DFT results

Task: estimate the B3LYP-D4/C-PCM result for the GaAs model cluster Ga(OH)₂(H₂O)-AsH₂ at the second transition state of its gallium–arsenic bond scission by HF in aqueous medium (no further explicit waters, etchant at 1 mol/L, a path on which the metal first binds the new group; at this point: 2 H transfers).
Answer: Ga–As_LG distance (LG: leaving group) 2.440 Å and imaginary frequency (absolute value) 1216 cm⁻¹